First-principles data

| Crystal | System | Method | Remark | Result |
|---|---|---|---|---|
| Te + La system (two neutral atoms in free space) | for the lowest-energy unrestricted determinant found | scalar-relativistic CCSD(T) | unlike r2SCAN's | 2M_S at R = 1.3 Å 1 |
| Se + Ba system (two neutral atoms in free space) | for the lowest-energy unrestricted determinant found | scalar-relativistic r2SCAN | spin-contaminated, so the true ground state's may differ | 2M_S at R = 1.6 Å 0.00 |
| an isolated pair of neutral C and Ir atoms | lowest electronic state found, spin-unrestricted | scalar-relativistic r2SCAN | - | 2M_S at R = 1.1 Å 1; 2M_S at R = 1.2 Å 1; 2M_S at R = 1.3 Å 1; 2M_S at R = 1.4 Å 1 |
| Ca + Sn system (two neutral atoms in free space) | for the lowest-energy unrestricted determinant found | scalar-relativistic CCSD(T) | unlike r2SCAN's | 2M_S at R = 0.9 Å 2; 2M_S at R = 1.1 Å 0.00; 2M_S at R = 2 Å 0.00 |
| an isolated pair of neutral Se and Te atoms | lowest electronic state found, spin-unrestricted | scalar-relativistic ωB97M-V | unlike r2SCAN's | 2M_S at R = 0.35 Å 2; 2M_S at R = 0.4 Å 2; 2M_S at R = 0.5 Å 2; 2M_S at R = 0.6 Å 2 |
| Ti + Ir system (two neutral atoms in free space) | for the lowest-energy unrestricted determinant found | scalar-relativistic r2SCAN | - | 2M_S at R = 0.3 Å 5; 2M_S at R = 0.35 Å 1; 2M_S at R = 0.4 Å 1; 2M_S at R = 0.45 Å 3; 2M_S at R = 0.5 Å 3; 2M_S at R = 0.6 Å 3 |
| He + Nb system (two neutral atoms in free space) | for the lowest-energy unrestricted determinant found | scalar-relativistic LDA | unlike r2SCAN's | 2M_S at R = 0.45 Å 1; 2M_S at R = 0.5 Å 1; 2M_S at R = 0.6 Å 1; 2M_S at R = 0.7 Å 1; 2M_S at R = 0.8 Å 1; 2M_S at R = 0.9 Å 1 |
| Na + Y system (two neutral atoms in free space) | for the lowest-energy unrestricted determinant found | scalar-relativistic r2SCAN | - | 2M_S at R = 1.5 Å 2; 2M_S at R = 1.6 Å 2; 2M_S at R = 1.8 Å 2; 2M_S at R = 2 Å 2; 2M_S at R = 2.2 Å 2; 2M_S at R = 2.4 Å 2 |
| Ni + Xe system (two neutral atoms in free space) | for the lowest-energy unrestricted determinant found | scalar-relativistic Hartree-Fock | unlike r2SCAN's | 2M_S at R = 0.4 Å 2; 2M_S at R = 1.6 Å 2; 2M_S at R = 1.8 Å 2; 2M_S at R = 2 Å 2 |
| Ti + Br system (two neutral atoms in free space) | for the lowest-energy unrestricted determinant found | scalar-relativistic PBE0 | unlike r2SCAN's | 2M_S at R = 1.2 Å 3 |
| an isolated pair of neutral La and Lu atoms | lowest electronic state found, spin-unrestricted | scalar-relativistic PBE0 | unlike r2SCAN's | 2M_S at R = 0.6 Å 2; 2M_S at R = 0.7 Å 2; 2M_S at R = 2.4 Å 0.00 |
| Te + Bi system (two neutral atoms in free space) | for the lowest-energy unrestricted determinant found | scalar-relativistic r2SCAN | - | 2M_S at R = 0.4 Å 3; 2M_S at R = 0.45 Å 1; 2M_S at R = 0.5 Å 1; 2M_S at R = 0.6 Å 1; 2M_S at R = 0.7 Å 1; 2M_S at R = 0.8 Å 3 |
| Mo + Ag system (two neutral atoms in free space) | for the lowest-energy unrestricted determinant found | scalar-relativistic r2SCAN | - | 2M_S at R = 0.7 Å 3; 2M_S at R = 0.8 Å 5; 2M_S at R = 0.9 Å 3; 2M_S at R = 1 Å 3; 2M_S at R = 1.1 Å 3; 2M_S at R = 1.2 Å 3 |
| an isolated pair of neutral Ba and Pt atoms | lowest electronic state found, spin-unrestricted | scalar-relativistic r2SCAN | - | 2M_S at R = 0.4 Å 4; 2M_S at R = 0.45 Å 4; 2M_S at R = 0.5 Å 2; 2M_S at R = 0.6 Å 4; 2M_S at R = 0.7 Å 2; 2M_S at R = 0.8 Å 4 |
| an isolated pair of neutral Li and Ba atoms | lowest electronic state found, spin-unrestricted | scalar-relativistic r2SCAN | spin-contaminated, so the true ground state's may differ | 2M_S at R = 2.6 Å 1; 2M_S at R = 2.8 Å 1; 2M_S at R = 3 Å 1 |
| an isolated pair of neutral Nb and Ag atoms | lowest electronic state found, spin-unrestricted | scalar-relativistic r2SCAN | - | 2M_S at R = 2.4 Å 4 |
| Cu + Ge system (two neutral atoms in free space) | for the lowest-energy unrestricted determinant found | scalar-relativistic LDA | unlike r2SCAN's | 2M_S at R = 1.4 Å 1 |
| Co + Mo system (two neutral atoms in free space) | for the lowest-energy unrestricted determinant found | scalar-relativistic CCSD(T) | unlike r2SCAN's | 2M_S at R = 0.6 Å 3 |
| Sc + Nb system (two neutral atoms in free space) | for the lowest-energy unrestricted determinant found | scalar-relativistic MP2 | less sure, as one determinant describes the pair poorly; unlike r2SCAN's | 2M_S at R = 2 Å 0.00 |
| Be + Ca system (two neutral atoms in free space) | for the lowest-energy unrestricted determinant found | scalar-relativistic CCSD(T) | less sure, as one determinant describes the pair poorly; unlike r2SCAN's | 2M_S at R = 2.6 Å 0.00 |
| an isolated pair of neutral Cl and Pb atoms | lowest electronic state found, spin-unrestricted | scalar-relativistic Hartree-Fock | unlike r2SCAN's | 2M_S at R = 0.45 Å 5 |
| an isolated pair of neutral Co and Xe atoms | lowest electronic state found, spin-unrestricted | scalar-relativistic ωB97M-V | unlike r2SCAN's | 2M_S at R = 0.35 Å 3; 2M_S at R = 2.2 Å 1 |
| an isolated pair of neutral Fe and Ru atoms | lowest electronic state found, spin-unrestricted | scalar-relativistic r2SCAN | - | 2M_S at R = 0.6 Å 2; 2M_S at R = 0.7 Å 4; 2M_S at R = 0.8 Å 4; 2M_S at R = 0.9 Å 4; 2M_S at R = 1 Å 2; 2M_S at R = 1.1 Å 2 |
| an isolated pair of neutral Zn and Sn atoms | lowest electronic state found, spin-unrestricted | scalar-relativistic r2SCAN | spin-contaminated, so the true ground state's may differ | 2M_S at R = 0.35 Å 0.00 |